Calculated properties

At the HSE level, Na2Cu2UTe4 (C2/m) shows a calculated Eg of 1.05 eV.